compound, space group, case, method, remark, result
rhombohedral MgAg₄Al₂ (0001) surface, R3̄m, 6.9 Å film, EAM (force field), doubtful: this method may have relaxed the cell to another structure than the given one, surface energy 1.13 J/m²
trigonal Bi₂Sb₄Te₉, P3m1, -, r2SCAN+D3(BJ), -, theoretical widest gap near the Fermi level 0.444 eV; theoretical gap between filled and empty levels 0.444 eV
Ba8Sr6Ir, R-3, "(11-20) surface, 11.4 Å film", GGA-PBEsol, -, surface energy 0.39 J/m²
Tl2HgGeTe4, I-42m, "(100) surface, 4.2 Å film", r²SCAN, -, theoretical smallest direct gap 0.951 eV
monoclinic Sr₃Al₂Sn₄ (010) surface, C2/m, 4.5 Å film, HSE, doubtful: this k-mesh is coarse for a metal, electron affinity 3.47 eV
TiGe3O8, Pmmm, "Al substituting for Ge (site 2 of 3), 1 in 9", HSE, -, theoretical widest gap near the Fermi level 2.852 eV; theoretical gap between filled and empty levels 0.000 eV
Au6Ag5In, -, "(001) film, about 12 Å thick ({110} on the underlying tetragonal axes), with Hg for the outermost Au", GGA-PBEsol, -, mean distance to the nearest neighbour 2.857 Å; height between the outermost atoms 10.65 Å; distance from a replaced site to the nearest atom of the rest of the film 2.881 Å
alpha-BaCu₂Se₂ (001) surface, -, 5.3 Å film, GGA-PBEsol, -, mean distance to the nearest neighbour 2.529 Å; distance between the film's outermost nuclei 3.186 Å; shortest distance between two atoms 2.408 Å
MoRh2Co, Amm2, -, r²SCAN, -, density of states within about 0.4 eV of the Fermi level 0.630 states/eV per atom; spin polarisation near the Fermi level 3.75 %; largest spin moment on one atom 1.615 μB
cubic IrPtSi, F4̄3m, "arsenic dopant on a silicon site, 1 in 8", r2SCAN+SOC, -, density of states within about 0.4 eV of the Fermi level 0.295 states/eV per atom
MgNbRuAl, F-43m, "neutral Al-on-Nb antisite, 32-atom cell, from the pure elements", GGA-PBEsol, -, defect formation energy 0.67 eV
hexagonal mercury monoxide, -, "selenium dopant on an oxygen site, 1 in 12", LAK, doubtful: it includes the strain energy of another functional's geometry, substitution energy 1.00 eV
SnZnS2, Cm, -, rev-vdW-DF2, -, hole mass (harmonic mean over directions) 0.474 m_e
tetragonal CsAgO, I4/mmm, "neutral silver vacancy defect, 36-atom cell", r2SCAN+D3(BJ), -, theoretical widest gap near the Fermi level 1.871 eV; theoretical gap between filled and empty levels 0.083 eV
monoclinic YNi₄Cu₈, C2/m, "neutral copper vacancy defect (10-fold site), 26-atom cell, from the pure elements", GGA-PBEsol, -, defect formation energy 1.42 eV
hexagonal MnCoGe (101̄0) surface, P6₃/mmc, 7.0 Å film, HSE, doubtful: it includes the strain energy of another functional's geometry, surface energy 1.45 J/m²
rhombohedral Sr₃Bi₂S₄Te₂, R3̄m, "neutral bismuth antisite on the tellurium site, 33-atom cell", rev-vdW-DF2, "doubtful: the moment doesn't fit the electron count, so bands are partly filled on this k-mesh", net spin moment of the cell 0.556 μB; largest spin moment on one atom 0.107 μB
monoclinic Au₃Ag₂CuIn₂ (010) surface, Cm, 7.5 Å film, GGA-PBEsol, -, mean distance to the nearest neighbour 2.675 Å; distance between the film's outermost nuclei 7.098 Å; shortest distance between two atoms 2.503 Å
orthorhombic LaRh₂Zn₅ (010) surface, Immm, 11.2 Å film, HSEsol, -, theoretical band gap 0.00 eV
tetragonal Ba₂IrO₄, P4/mmm, "neutral barium vacancy defect, 28-atom cell", r²SCAN, not the ground state, mean outward shift of the defect site's first shell of neighbours 0.165 Å; largest shift of a host atom 0.250 Å
tetragonal Sc₃ZnAl₂ (110) surface, P4/mmm, 9.3 Å film, HSE, doubtful: it includes the strain energy of another functional's geometry, surface energy 1.40 J/m²
LaYRu4, F-43m, "neutral Ru vacancy, 24-atom cell", r²SCAN, -, mean outward shift of the defect site's first shell of neighbours 0.045 Å; largest shift of a host atom 0.153 Å
rhombohedral Ta₄TiC₅, R3̄m, "hafnium dopant on a tantalum site (site 2 of 2), 1 in 16", GGA-PBEsol, -, density of states within about 0.4 eV of the Fermi level 0.302 states/eV per atom
tetragonal SrMg₂Ir₂ (100) surface, I4/mmm, 8.7 Å film, r²SCAN, -, theoretical band gap 0.00 eV
FeZn2, I41/amd, -, r²SCAN, -, net moment 0.88 μB per atom
tetragonal SrRh₂Ga₂, P4/nmm, -, r2SCAN+SOC, -, theoretical band gap 0.00 eV
orthorhombic ZrSnS₄, Pmc2₁, -, HSE06+D3, -, volume 23.7 Å³ per atom
Mg2MnIBr5, Cm, -, LDA, -, net moment 0.56 μB per atom
monoclinic Ga₅AlN₃P₃, Cm, "neutral gallium vacancy defect (next to 4 P), 36-atom cell, from the pure elements", r²SCAN, -, defect formation energy 2.75 eV
hexagonal Mg₁₄ZrNi, P6̄m2, "neutral magnesium vacancy defect (next to 12 Mg), 32-atom cell", HSE, -, density of states within about 0.4 eV of the Fermi level 0.391 states/eV per atom
cubic Mn₂FeGa (110) surface, Fm3̄m, 4.1 Å film, GGA-PBEsol, -, density of states within about 0.2 eV of the Fermi level 1.145 states/eV per atom; spin polarisation near the Fermi level -21.02 %; largest spin moment on one atom 3.069 μB
hexagonal HfZr₅N₆, P6̄m2, -, r²SCAN, -, lattice constant a 3.178 Å; lattice constant c 16.44 Å